Computed values

V$_{Al}^{0}$ (site 2 of 2) in Al$_{3}$Sc$_{4}$N$_{7}$ (C2/m) (42 atoms per supercell, pure elements as reference) was studied in DFT-PBEsol (remark: doubtful), where its formation energy equals 8.0 eV.
Within r²SCAN+SOC, a neutral Pd vacancy (next to 8 Pd and 4 Pt) in Pt2Pd3 (I4/mmm) (25-atom cell, Pd-rich) (remark: doubtful: it includes the strain energy of another functional's geometry) is found to have a formation energy of 1.2 eV.
A neutral Rb-on-K antisite in RbK2IrH6 (Fm-3m) (30-atom cell, from the pure elements) was studied in DFT-HSE06, where its formation energy equals 0.0 eV.
Within DFT-PBEsol, V$_{C}^{0}$ (site 6 of 8) in Ti$_{3}$Si$_{5}$C$_{8}$ (Pm) (32 atoms per supercell, pure elements as reference) is found to have a formation energy of 1.8 eV.
Within DFT-r2SCAN, a neutral N vacancy (site 10 of 16) in Si5Ge7N16 (P1) (28-atom cell, from the pure elements) is found to have a formation energy of 3.9 eV.
A neutral Mg vacancy in Mg2Sc3Ni3 (P63/mcm) (32-atom cell, from the pure elements) was studied in vdW-DF3-opt1 (remark: doubtful: it includes the strain energy of another functional's geometry), where its formation energy equals 1.6 eV.
Within PET-OMat-S (machine-learned potential), Pt$_{Y}^{0}$ in PtRhY (Imma) (36 atoms per supercell, pure elements as reference) is found to have a formation energy of 1.6 eV.
Ta$_{Al}^{0}$ (12-fold site) in Al$_{5}$CoTa (P4/mmm) (28 atoms per supercell, pure elements as reference) was studied in WC (remark: doubtful: it includes the strain energy of another functional's geometry), where its formation energy equals -0.2 eV.
O$_{i}^{0}$ in AlGa$_{4}$Au$_{3}$Ca$_{2}$ (P$\bar{4}$m2) (30 atoms per supercell, pure elements as reference) was studied in DFT-HSE06 (remark: doubtful: it includes the strain energy of another functional's geometry), where its formation energy equals -3.0 eV.
A neutral Ge vacancy (5-fold site) in Ca2Cu4AlGe3 (P-4m2) (30-atom cell, from the pure elements) was studied in SevenNet-0 (machine-learned potential), where its formation energy equals 1.5 eV.
Within PET-OMat-S (machine-learned potential), a neutral Hg vacancy (next to 4 S) in Hg2Zn4S3Se3 (P1) (24-atom cell, from the pure elements) is found to have a formation energy of 2.4 eV.
P$_{i}^{0}$ in HfNiP$_{2}$ (P4/nmm) (32 atoms per supercell, pure elements as reference) was studied in DFT-r2SCAN, where its formation energy equals 4.4 eV.
Within r²SCAN+rVV10, V$_{Si}^{0}$ (site 4 of 5) in Sn$_{7}$Si$_{5}$ (Pm) (24-atom simulation cell, Si-rich chemical potentials) (remark: doubtful: it includes the strain energy of another functional's geometry) is found to have a formation energy of 1.7 eV.
Within DFT-PBEsol, a neutral Cd-on-Zn antisite (site 1 of 2) in CdHg3Zn2S6 (Cm) (36-atom cell, from the pure elements) is found to have a formation energy of 0.2 eV.
Within r²SCAN-L, a neutral Sb vacancy in Ca5Zn2Sb (Fmmm) (32-atom cell, from the pure elements) (remark: doubtful: it includes the strain energy of another functional's geometry) is found to have a formation energy of 3.1 eV.
Within N12, a neutral P-on-Ni antisite in YNiP (P63/mmc) (36-atom cell, from the pure elements) (remark: doubtful: it includes the strain energy of another functional's geometry) is found to have a formation energy of 1.2 eV.